{"compound": "(Y, Ta) co-doped SrZrO3 perovskite (1 Y and 1 Ta on Zr sites per 8 f.u.)", "system": "lowest arrangement found, stress-free, space group P-1", "method": "r2SCAN+rVV10", "remark": "not checked against measurements", "average Y bond length [Å]": 2.213, "shortest bond distance involving yttrium [Å]": 2.194, "effective number of neighbours coordinating yttrium": 6, "largest deviation of Y from its ideal lattice site [Å]": 0.00, "largest deviation of O from its ideal lattice site [Å]": 0.55}